Calculated properties

Formula, Space group, System, Method, Total magnetic moment per cell [Bohr magnetons], Largest single-site spin moment (m_max) [Bohr magnetons]
InGaAl₂O₆, "R3̄, no. 148", "Ti dopant on an In site (Ti_In), 1 of 4 replaced", PBEsol, 0.926, 0.689
CuGaBr₄, "I4̄, no. 82", "Sn dopant on a Ga site (Sn_Ga), with 20% tin", WC, 0.982, 0.134